[DFT-r2SCAN] Hf10Ga6C (space group P-31m): g(EF) = 0.63 per eV per atom
[DFT-r2SCAN] monoclinic Hf3Ti2Bi4 (space group No. 12): g(EF) = 0.61 per eV per atom
[DFT-r2SCAN] U2SbO2 (space group I4/mmm): g(EF) = 0.73 per eV per atom
[DFT-r2SCAN] orthorhombic TaMn2Co3 (space group No. 65): g(EF) = 0.32 per eV per atom